Computed values

Ca3Al4Si2 (P-62m) / r2SCAN meta-GGA / Drude plasma energy ħΩ_p: 3.90 eV / square root of the mean-square Fermi velocity: 5.69 ×10⁵ m/s / resistivity–mean free path product (ρλ): 20.1 ×10⁻¹⁶ Ω m² / minimum plasma frequency: 3.46 eV / plasma frequency along the direction where it is highest: 4.65 eV / ρλ along the most favorable axis: 14.8 ×10⁻¹⁶ Ω m²
ScHfNi₂ (Fm3̄m, no. 225) / r2SCAN meta-GGA / Drude plasma energy ħΩ_p: 5.80 eV / square root of the mean-square Fermi velocity: 5.02 ×10⁵ m/s / resistivity–mean free path product (ρλ): 7.63 ×10⁻¹⁶ Ω m²
SrAl3 (P63/mmc) / r2SCAN meta-GGA / Drude plasma energy ħΩ_p: 4.92 eV / square root of the mean-square Fermi velocity: 6.25 ×10⁵ m/s / resistivity–mean free path product (ρλ): 14.0 ×10⁻¹⁶ Ω m² / minimum plasma frequency: 3.62 eV / plasma frequency along the direction where it is highest: 6.81 eV / ρλ along the most favorable axis: 8.12 ×10⁻¹⁶ Ω m²
CeAgSi₂ (Cmcm, no. 63) / r2SCAN meta-GGA / Drude plasma energy ħΩ_p: 2.37 eV / square root of the mean-square Fermi velocity: 3.20 ×10⁵ m/s / resistivity–mean free path product (ρλ): 31.7 ×10⁻¹⁶ Ω m² / minimum plasma frequency: 2.18 eV / plasma frequency along the direction where it is highest: 2.64 eV / ρλ along the most favorable axis: 26.1 ×10⁻¹⁶ Ω m²
Sc₂CuIn (P4/mmm, no. 123) / r2SCAN meta-GGA / Drude plasma energy ħΩ_p: 4.08 eV / square root of the mean-square Fermi velocity: 4.50 ×10⁵ m/s / resistivity–mean free path product (ρλ): 13.6 ×10⁻¹⁶ Ω m² / minimum plasma frequency: 3.65 eV / plasma frequency along the direction where it is highest: 4.28 eV / ρλ along the most favorable axis: 12.5 ×10⁻¹⁶ Ω m²
InGa4Sn2 (C2/c) / r2SCAN meta-GGA / Drude plasma energy ħΩ_p: 4.79 eV / square root of the mean-square Fermi velocity: 8.83 ×10⁵ m/s / resistivity–mean free path product (ρλ): 20.6 ×10⁻¹⁶ Ω m² / minimum plasma frequency: 2.47 eV / plasma frequency along the direction where it is highest: 7.11 eV / ρλ along the most favorable axis: 10.2 ×10⁻¹⁶ Ω m²
Ag₄Al₅ (C2/m, no. 12) / r2SCAN meta-GGA / Drude plasma energy ħΩ_p: 6.73 eV / square root of the mean-square Fermi velocity: 9.29 ×10⁵ m/s / resistivity–mean free path product (ρλ): 10.7 ×10⁻¹⁶ Ω m² / minimum plasma frequency: 6.09 eV / plasma frequency along the direction where it is highest: 7.29 eV / ρλ along the most favorable axis: 9.32 ×10⁻¹⁶ Ω m²
Cs₂AgPbF₆ (Fm3̄m, no. 225) / r2SCAN meta-GGA / Drude plasma energy ħΩ_p: 2.27 eV / square root of the mean-square Fermi velocity: 4.95 ×10⁵ m/s / resistivity–mean free path product (ρλ): 47.4 ×10⁻¹⁶ Ω m²
Ni₅Ga₃ (Pbam, no. 55) / r2SCAN meta-GGA / Drude plasma energy ħΩ_p: 3.23 eV / square root of the mean-square Fermi velocity: 2.87 ×10⁵ m/s / resistivity–mean free path product (ρλ): 15.5 ×10⁻¹⁶ Ω m² / minimum plasma frequency: 3.07 eV / plasma frequency along the direction where it is highest: 3.35 eV / ρλ along the most favorable axis: 14.8 ×10⁻¹⁶ Ω m²
Pt5InP (P4/mmm) / r2SCAN meta-GGA / Drude plasma energy ħΩ_p: 3.47 eV / square root of the mean-square Fermi velocity: 6.36 ×10⁵ m/s / resistivity–mean free path product (ρλ): 29.1 ×10⁻¹⁶ Ω m² / minimum plasma frequency: 3.24 eV / plasma frequency along the direction where it is highest: 3.90 eV / ρλ along the most favorable axis: 22.3 ×10⁻¹⁶ Ω m²
Mg₂HfAl₅ (I4/mmm, no. 139) / r2SCAN meta-GGA / Drude plasma energy ħΩ_p: 4.94 eV / square root of the mean-square Fermi velocity: 7.02 ×10⁵ m/s / resistivity–mean free path product (ρλ): 15.2 ×10⁻¹⁶ Ω m² / minimum plasma frequency: 4.73 eV / plasma frequency along the direction where it is highest: 5.04 eV / ρλ along the most favorable axis: 14.8 ×10⁻¹⁶ Ω m²
ScMg₂Au₃ (P4/mmm, no. 123) / r2SCAN meta-GGA / Drude plasma energy ħΩ_p: 6.42 eV / square root of the mean-square Fermi velocity: 8.50 ×10⁵ m/s / resistivity–mean free path product (ρλ): 10.9 ×10⁻¹⁶ Ω m² / minimum plasma frequency: 5.98 eV / plasma frequency along the direction where it is highest: 6.62 eV / ρλ along the most favorable axis: 10.1 ×10⁻¹⁶ Ω m²
HfAgZn (P6̄m2, no. 187) / r2SCAN meta-GGA / Drude plasma energy ħΩ_p: 5.15 eV / square root of the mean-square Fermi velocity: 5.75 ×10⁵ m/s / resistivity–mean free path product (ρλ): 11.2 ×10⁻¹⁶ Ω m² / minimum plasma frequency: 3.62 eV / plasma frequency along the direction where it is highest: 7.32 eV / ρλ along the most favorable axis: 5.83 ×10⁻¹⁶ Ω m²
Sc₃HfZr₄ (Pmn2₁, no. 31) / r2SCAN meta-GGA / Drude plasma energy ħΩ_p: 2.16 eV / square root of the mean-square Fermi velocity: 1.94 ×10⁵ m/s / resistivity–mean free path product (ρλ): 22.7 ×10⁻¹⁶ Ω m² / minimum plasma frequency: 1.81 eV / plasma frequency along the direction where it is highest: 2.37 eV / ρλ along the most favorable axis: 20.1 ×10⁻¹⁶ Ω m²
Pd₃Bi₂S₂ (I2₁3, no. 199) / r2SCAN meta-GGA / Drude plasma energy ħΩ_p: 3.40 eV / square root of the mean-square Fermi velocity: 6.67 ×10⁵ m/s / resistivity–mean free path product (ρλ): 29.6 ×10⁻¹⁶ Ω m²
ScRhIn (P6̄2m, no. 189) / r2SCAN meta-GGA / Drude plasma energy ħΩ_p: 3.29 eV / square root of the mean-square Fermi velocity: 3.46 ×10⁵ m/s / resistivity–mean free path product (ρλ): 17.8 ×10⁻¹⁶ Ω m² / minimum plasma frequency: 3.16 eV / plasma frequency along the direction where it is highest: 3.53 eV / ρλ along the most favorable axis: 16.7 ×10⁻¹⁶ Ω m²
CaPd₃Rh₄O₁₂ (Im3̄, no. 204) / r2SCAN meta-GGA / Drude plasma energy ħΩ_p: 1.51 eV / square root of the mean-square Fermi velocity: 1.31 ×10⁵ m/s / resistivity–mean free path product (ρλ): 31.9 ×10⁻¹⁶ Ω m² / spin polarization of the current: -61 %
Rh₅Be₆Zn (Immm, no. 71) / r2SCAN meta-GGA / Drude plasma energy ħΩ_p: 5.00 eV / square root of the mean-square Fermi velocity: 6.63 ×10⁵ m/s / resistivity–mean free path product (ρλ): 14.1 ×10⁻¹⁶ Ω m² / minimum plasma frequency: 4.54 eV / plasma frequency along the direction where it is highest: 5.77 eV / ρλ along the most favorable axis: 11.9 ×10⁻¹⁶ Ω m²
CaPtIn₆ (P4/mmm, no. 123) / r2SCAN meta-GGA / Drude plasma energy ħΩ_p: 5.05 eV / square root of the mean-square Fermi velocity: 8.82 ×10⁵ m/s / resistivity–mean free path product (ρλ): 18.3 ×10⁻¹⁶ Ω m² / minimum plasma frequency: 4.80 eV / plasma frequency along the direction where it is highest: 5.17 eV / ρλ along the most favorable axis: 17.3 ×10⁻¹⁶ Ω m²
Sr₂Eu₂SbAsO (I4mm, no. 107) / r2SCAN+rVV10 / Drude plasma energy ħΩ_p: 0.36 eV / square root of the mean-square Fermi velocity: 1.57 ×10⁵ m/s / resistivity–mean free path product (ρλ): 632 ×10⁻¹⁶ Ω m² / minimum plasma frequency: 0.27 eV / plasma frequency along the direction where it is highest: 0.40 eV / ρλ along the most favorable axis: 528 ×10⁻¹⁶ Ω m²
DyGa (Cmcm) / r2SCAN meta-GGA / Drude plasma energy ħΩ_p: 3.24 eV / square root of the mean-square Fermi velocity: 4.17 ×10⁵ m/s / resistivity–mean free path product (ρλ): 20.6 ×10⁻¹⁶ Ω m² / minimum plasma frequency: 2.62 eV / plasma frequency along the direction where it is highest: 3.82 eV / ρλ along the most favorable axis: 14.8 ×10⁻¹⁶ Ω m²
Ti2FeGe2 (C2/m) / r2SCAN meta-GGA / Drude plasma energy ħΩ_p: 1.99 eV / square root of the mean-square Fermi velocity: 2.17 ×10⁵ m/s / resistivity–mean free path product (ρλ): 29.4 ×10⁻¹⁶ Ω m² / minimum plasma frequency: 1.78 eV / plasma frequency along the direction where it is highest: 2.10 eV / ρλ along the most favorable axis: 26.6 ×10⁻¹⁶ Ω m²
ScHf₂ (C2/c, no. 15) / r2SCAN meta-GGA / Drude plasma energy ħΩ_p: 3.00 eV / square root of the mean-square Fermi velocity: 3.12 ×10⁵ m/s / resistivity–mean free path product (ρλ): 18.4 ×10⁻¹⁶ Ω m² / minimum plasma frequency: 2.86 eV / plasma frequency along the direction where it is highest: 3.12 eV / ρλ along the most favorable axis: 17.4 ×10⁻¹⁶ Ω m²
Ca₃Ta₃WN₈ (R3̄m, no. 166) / r2SCAN meta-GGA / Drude plasma energy ħΩ_p: 3.90 eV / square root of the mean-square Fermi velocity: 4.35 ×10⁵ m/s / resistivity–mean free path product (ρλ): 15.2 ×10⁻¹⁶ Ω m² / minimum plasma frequency: 2.62 eV / plasma frequency along the direction where it is highest: 4.40 eV / ρλ along the most favorable axis: 12.1 ×10⁻¹⁶ Ω m²
Cu₂Zn₃ (Imma, no. 74) / r2SCAN meta-GGA / Drude plasma energy ħΩ_p: 7.29 eV / square root of the mean-square Fermi velocity: 10.5 ×10⁵ m/s / resistivity–mean free path product (ρλ): 10.1 ×10⁻¹⁶ Ω m² / minimum plasma frequency: 6.14 eV / plasma frequency along the direction where it is highest: 7.82 eV / ρλ along the most favorable axis: 8.95 ×10⁻¹⁶ Ω m²
Pd2CuZn3Ga3 (P-62m) / r2SCAN meta-GGA / Drude plasma energy ħΩ_p: 5.87 eV / square root of the mean-square Fermi velocity: 9.18 ×10⁵ m/s / resistivity–mean free path product (ρλ): 15.1 ×10⁻¹⁶ Ω m² / minimum plasma frequency: 5.02 eV / plasma frequency along the direction where it is highest: 6.25 eV / ρλ along the most favorable axis: 14.0 ×10⁻¹⁶ Ω m²
Sc₃Pt₂Au (P4/mmm, no. 123) / r2SCAN meta-GGA / Drude plasma energy ħΩ_p: 6.24 eV / square root of the mean-square Fermi velocity: 6.92 ×10⁵ m/s / resistivity–mean free path product (ρλ): 9.04 ×10⁻¹⁶ Ω m² / minimum plasma frequency: 5.24 eV / plasma frequency along the direction where it is highest: 6.69 eV / ρλ along the most favorable axis: 8.16 ×10⁻¹⁶ Ω m²
Sr₂Pd₃CuZn₄ (P4̄m2, no. 115) / r2SCAN meta-GGA / Drude plasma energy ħΩ_p: 4.75 eV / square root of the mean-square Fermi velocity: 6.85 ×10⁵ m/s / resistivity–mean free path product (ρλ): 15.8 ×10⁻¹⁶ Ω m² / minimum plasma frequency: 3.28 eV / plasma frequency along the direction where it is highest: 5.34 eV / ρλ along the most favorable axis: 13.0 ×10⁻¹⁶ Ω m²
TiCo₁₀B₃ (Fm3̄m, no. 225) / r2SCAN meta-GGA / Drude plasma energy ħΩ_p: 2.75 eV / square root of the mean-square Fermi velocity: 2.04 ×10⁵ m/s / resistivity–mean free path product (ρλ): 18.8 ×10⁻¹⁶ Ω m² / spin polarization of the current: 74 %
ZrWAl (R3̄m, no. 166) / r2SCAN meta-GGA / Drude plasma energy ħΩ_p: 2.13 eV / square root of the mean-square Fermi velocity: 2.62 ×10⁵ m/s / resistivity–mean free path product (ρλ): 31.2 ×10⁻¹⁶ Ω m² / minimum plasma frequency: 2.02 eV / plasma frequency along the direction where it is highest: 2.18 eV / ρλ along the most favorable axis: 29.5 ×10⁻¹⁶ Ω m²
TiTa₂Pt (P4₂/mmc, no. 131) / r2SCAN meta-GGA / Drude plasma energy ħΩ_p: 3.46 eV / square root of the mean-square Fermi velocity: 4.30 ×10⁵ m/s / resistivity–mean free path product (ρλ): 18.2 ×10⁻¹⁶ Ω m² / minimum plasma frequency: 3.21 eV / plasma frequency along the direction where it is highest: 3.90 eV / ρλ along the most favorable axis: 13.8 ×10⁻¹⁶ Ω m²
SrCo₃Ge₂ (P6₃/mmc, no. 194) / r2SCAN meta-GGA / Drude plasma energy ħΩ_p: 3.41 eV / square root of the mean-square Fermi velocity: 3.96 ×10⁵ m/s / resistivity–mean free path product (ρλ): 21.8 ×10⁻¹⁶ Ω m² / minimum plasma frequency: 1.18 eV / plasma frequency along the direction where it is highest: 4.09 eV / ρλ along the most favorable axis: 15.6 ×10⁻¹⁶ Ω m²